DFT results

Compound; Symmetry; Case; Functional; Remark; Result
monoclinic gallia; -; rhodium incorporated on the gallium sublattice (Rh_Ga), in its lowest form at each charge; DFT (r2SCAN); "the supercell may bias an open shell's anisotropy; not checked against measurements"; "lowest eigenvalue of the elastic dipole tensor in charge state +2, with the Fermi level at the VBM (positive for lattice expansion) 0.5 eV; intermediate principal double-force moment of the defect (elastic dipole, positive = expansive), charge +2, Fermi level at the top of the valence band 3.4 eV; largest elastic dipole eigenvalue at charge +2, Fermi energy at the valence-band maximum (positive if the lattice expands) 4.1 eV"
C; Fd-3m; Al on C's site next to a vacancy of C, in its lowest form at each charge; DFT (r2SCAN); -; "lowest eigenvalue of the elastic dipole tensor in charge state -1, with the Fermi level at the VBM (positive for lattice expansion) -10.8 eV; intermediate principal double-force moment of the defect (elastic dipole, positive = expansive), charge -1, Fermi level at the top of the valence band 25.5 eV; largest elastic dipole eigenvalue at charge -1, Fermi energy at the valence-band maximum (positive if the lattice expands) 25.5 eV"
ZnO (zinc(II) oxide); -; silver at an interstitial site (Ag_i), in the lowest form on its migration path; DFT (r2SCAN); "a rival form or path lies close; not checked against measurements"; "lowest eigenvalue of the elastic dipole tensor in charge state +1, with the Fermi level at the VBM (positive for lattice expansion) 17.1 eV; intermediate principal double-force moment of the defect (elastic dipole, positive = expansive), charge +1, Fermi level at the top of the valence band 17.3 eV; largest elastic dipole eigenvalue at charge +1, Fermi energy at the valence-band maximum (positive if the lattice expands) 19.1 eV"
AlN (aluminium nitride); -; zinc incorporated on the aluminum sublattice neighboring hydrogen at an interstitial site (Zn_Al–H_i), in its lowest form at each charge; DD-r2SCAN; not checked against measurements; "lowest eigenvalue of the elastic dipole tensor in charge state +1, with the Fermi level at the VBM (positive for lattice expansion) 4.1 eV; intermediate principal double-force moment of the defect (elastic dipole, positive = expansive), charge +1, Fermi level at the top of the valence band 9.9 eV; largest elastic dipole eigenvalue at charge +1, Fermi energy at the valence-band maximum (positive if the lattice expands) 20.4 eV"
cubic indium sesquioxide; -; ruthenium incorporated on the indium sublattice (Ru_In), in its lowest form at each charge; DD-r2SCAN; "the supercell may bias an open shell's anisotropy; a doubtful electronic state; not checked against measurements"; "lowest eigenvalue of the elastic dipole tensor in charge state 0 (positive for lattice expansion) -6.7 eV; second-largest principal component of the elastic dipole tensor for charge state 0 (positive if the defect expands the lattice) -5.5 eV; largest principal value of the elastic dipole tensor in charge state 0 (positive for lattice expansion) -5.5 eV"
HfO2 (hafnium dioxide); Pca21, no. 29; yttrium incorporated on the hafnium sublattice (Y_Hf), in its lowest form at each charge; DD-r2SCAN; not checked against measurements; "lowest eigenvalue of the elastic dipole tensor in charge state -1, with the Fermi level at the VBM (positive for lattice expansion) 7.7 eV; intermediate principal double-force moment of the defect (elastic dipole, positive = expansive), charge -1, Fermi level at the top of the valence band 10.8 eV; largest elastic dipole eigenvalue at charge -1, Fermi energy at the valence-band maximum (positive if the lattice expands) 14.2 eV"
monoclinic ZrO2; P21/c; interstitial H next to interstitial O, in its lowest form at each charge; hybrid DFT (HSE06); "the pair may not be bound; not checked against measurements"; "lowest eigenvalue of the elastic dipole tensor in charge state -3, with the Fermi level at the VBM (positive for lattice expansion) 3.0 eV; intermediate principal double-force moment of the defect (elastic dipole, positive = expansive), charge -3, Fermi level at the top of the valence band 7.5 eV; largest elastic dipole eigenvalue at charge -3, Fermi energy at the valence-band maximum (positive if the lattice expands) 14.2 eV"
Si (elemental silicon); -; substitutional aluminum neighboring nickel at an interstitial site (Al_Si–Ni_i), in its lowest form at each charge; DD-r2SCAN; -; "lowest eigenvalue of the elastic dipole tensor in charge state -1, with the Fermi level at the VBM (positive for lattice expansion) 3.8 eV; intermediate principal double-force moment of the defect (elastic dipole, positive = expansive), charge -1, Fermi level at the top of the valence band 5.7 eV; largest elastic dipole eigenvalue at charge -1, Fermi energy at the valence-band maximum (positive if the lattice expands) 7.4 eV"
beta-trisilicon tetranitride; -; platinum at an interstitial site (Pt_i), in its lowest form at each charge; DFT (r2SCAN); "the supercell may bias an open shell's anisotropy; not checked against measurements"; "lowest eigenvalue of the elastic dipole tensor in charge state +1, with the Fermi level at the VBM (positive for lattice expansion) 0.3 eV; intermediate principal double-force moment of the defect (elastic dipole, positive = expansive), charge +1, Fermi level at the top of the valence band 4.3 eV; largest elastic dipole eigenvalue at charge +1, Fermi energy at the valence-band maximum (positive if the lattice expands) 13.2 eV"
GaN (gallium(III) nitride); -; fluorine incorporated on the nitrogen sublattice (F_N), in its lowest form at each charge; hybrid DFT (HSE06); not checked against measurements; "lowest eigenvalue of the elastic dipole tensor in charge state 0 (positive for lattice expansion) -1.2 eV; second-largest principal component of the elastic dipole tensor for charge state 0 (positive if the defect expands the lattice) 9.4 eV; largest principal value of the elastic dipole tensor in charge state 0 (positive for lattice expansion) 13.3 eV"
Ge (germanium); -; substitutional nitrogen neighboring hydrogen at an interstitial site (N_Ge–H_i), in its lowest form at each charge; DFT (r2SCAN); unreliable, as a carrier is only weakly bound; "lowest eigenvalue of the elastic dipole tensor in charge state -1, with the Fermi level at the VBM (positive for lattice expansion) -5.4 eV; intermediate principal double-force moment of the defect (elastic dipole, positive = expansive), charge -1, Fermi level at the top of the valence band -5.4 eV; largest elastic dipole eigenvalue at charge -1, Fermi energy at the valence-band maximum (positive if the lattice expands) 4.2 eV"
4H-carborundum; -; copper incorporated on the silicon sublattice (Cu_Si), in its lowest form at each charge; DFT (r2SCAN); not checked against measurements; "lowest eigenvalue of the elastic dipole tensor in charge state 0 (positive for lattice expansion) 4.3 eV; second-largest principal component of the elastic dipole tensor for charge state 0 (positive if the defect expands the lattice) 4.3 eV; largest principal value of the elastic dipole tensor in charge state 0 (positive for lattice expansion) 4.6 eV"
α-aluminium oxide; -; fluorine incorporated on the oxygen sublattice neighboring an oxygen vacancy (F_O–V_O), in the lowest form on its migration path; DD-r2SCAN; "a rival form or path lies close; not checked against measurements"; "lowest eigenvalue of the elastic dipole tensor in charge state +1, with the Fermi level at the VBM (positive for lattice expansion) -5.5 eV; intermediate principal double-force moment of the defect (elastic dipole, positive = expansive), charge +1, Fermi level at the top of the valence band -2.0 eV; largest elastic dipole eigenvalue at charge +1, Fermi energy at the valence-band maximum (positive if the lattice expands) 5.7 eV"
InP (indium(III) phosphide); -; boron incorporated on the indium sublattice neighboring an indium vacancy (B_In–V_In), in the lowest form on its migration path; hybrid DFT (HSE06); the same calculation in r2SCAN missed its lab check; "lowest eigenvalue of the elastic dipole tensor in charge state -3, with the Fermi level at the VBM (positive for lattice expansion) -25.2 eV; intermediate principal double-force moment of the defect (elastic dipole, positive = expansive), charge -3, Fermi level at the top of the valence band -24.1 eV; largest elastic dipole eigenvalue at charge -3, Fermi energy at the valence-band maximum (positive if the lattice expands) -20.1 eV"
C54 TiSi2; Fddd; Ge on Ti's site next to a vacancy of Ti, in the lowest form on its migration path; DFT (PBEsol); "a rival form or path lies close; not checked against measurements"; "minimum principal component of the elastic dipole tensor (positive = expansive) -7.9 eV; intermediate eigenvalue of the elastic dipole tensor (positive for lattice expansion) 1.7 eV; elastic dipole tensor, max. principal value (> 0 for expansion) 6.4 eV"
cubic scandium(III) oxide; -; hydrogen at an interstitial site neighboring hydrogen at an interstitial site (H_i–H_i), in its lowest form at each charge; DD-r2SCAN; "the pair may not be bound; not checked against measurements"; "lowest eigenvalue of the elastic dipole tensor in charge state +2, with the Fermi level at the VBM (positive for lattice expansion) 4.4 eV; intermediate principal double-force moment of the defect (elastic dipole, positive = expansive), charge +2, Fermi level at the top of the valence band 6.0 eV; largest elastic dipole eigenvalue at charge +2, Fermi energy at the valence-band maximum (positive if the lattice expands) 9.0 eV"
HfZrO4 (hafnium zirconate); Pc, no. 7; boron at an interstitial site (B_i), an ordered alloy, in the lowest form on its migration path; DFT (PBEsol); "a rival form or path lies close; not checked against measurements"; "lowest eigenvalue of the elastic dipole tensor in charge state -1, with the Fermi level at the VBM (positive for lattice expansion) -1.0 eV; intermediate principal double-force moment of the defect (elastic dipole, positive = expansive), charge -1, Fermi level at the top of the valence band 10.1 eV; largest elastic dipole eigenvalue at charge -1, Fermi energy at the valence-band maximum (positive if the lattice expands) 18.5 eV"
GaP (gallium(III) phosphide); -; cobalt incorporated on the gallium sublattice (Co_Ga), in its lowest form at each charge; hybrid DFT (HSE06); not checked against measurements; "lowest eigenvalue of the elastic dipole tensor in charge state 0 (positive for lattice expansion) -5.9 eV; second-largest principal component of the elastic dipole tensor for charge state 0 (positive if the defect expands the lattice) 0.4 eV; largest principal value of the elastic dipole tensor in charge state 0 (positive for lattice expansion) 0.4 eV"
quartz (silicon dioxide); P3221, no. 154; beryllium at an interstitial site (Be_i), in the lowest form on its migration path; DFT (PBEsol); not checked against measurements; "lowest eigenvalue of the elastic dipole tensor in charge state +2, with the Fermi level at the VBM (positive for lattice expansion) -1.2 eV; intermediate principal double-force moment of the defect (elastic dipole, positive = expansive), charge +2, Fermi level at the top of the valence band -0.8 eV; largest elastic dipole eigenvalue at charge +2, Fermi energy at the valence-band maximum (positive if the lattice expands) 0.2 eV"
cubic Y2O3; Ia-3; interstitial Ge, in the lowest form on its migration path; DFT (PBEsol); "a rival form or path lies close; not checked against measurements"; "lowest eigenvalue of the elastic dipole tensor in charge state 0 (positive for lattice expansion) 9.7 eV; second-largest principal component of the elastic dipole tensor for charge state 0 (positive if the defect expands the lattice) 16.0 eV; largest principal value of the elastic dipole tensor in charge state 0 (positive for lattice expansion) 23.1 eV"
MnP-type nickel monosilicide; -; nickel vacancy (V_Ni); RPBE; not checked against measurements; "minimum principal component of the elastic dipole tensor (positive = expansive) -5.9 eV; intermediate eigenvalue of the elastic dipole tensor (positive for lattice expansion) -4.8 eV; elastic dipole tensor, max. principal value (> 0 for expansion) -3.8 eV"
InGaZnO4 (indium gallium zinc oxide); P2/m, no. 10; gold at an interstitial site (Au_i), with its cations ordered, in the lowest form on its migration path; DFT (r2SCAN); "depends on the cell's size; a rival form or path lies close; not checked against measurements"; "lowest eigenvalue of the elastic dipole tensor in charge state +1, with the Fermi level at the VBM (positive for lattice expansion) 21.0 eV; intermediate principal double-force moment of the defect (elastic dipole, positive = expansive), charge +1, Fermi level at the top of the valence band 29.1 eV; largest elastic dipole eigenvalue at charge +1, Fermi energy at the valence-band maximum (positive if the lattice expands) 36.0 eV"
rutile stannic oxide; P42/mnm, no. 136; fluorine incorporated on the oxygen sublattice (F_O), in its lowest form at each charge; hybrid DFT (HSE06); not checked against measurements; "lowest eigenvalue of the elastic dipole tensor in charge state +1, with the Fermi level at the VBM (positive for lattice expansion) -4.9 eV; intermediate principal double-force moment of the defect (elastic dipole, positive = expansive), charge +1, Fermi level at the top of the valence band 2.4 eV; largest elastic dipole eigenvalue at charge +1, Fermi energy at the valence-band maximum (positive if the lattice expands) 6.5 eV"
zinc-blende ZnS; -; oxygen at an interstitial site (O_i), in the lowest form on its migration path; hybrid DFT (HSE06); not checked against measurements; "lowest eigenvalue of the elastic dipole tensor in charge state 0 (positive for lattice expansion) 2.9 eV; second-largest principal component of the elastic dipole tensor for charge state 0 (positive if the defect expands the lattice) 3.1 eV; largest principal value of the elastic dipole tensor in charge state 0 (positive for lattice expansion) 10.9 eV"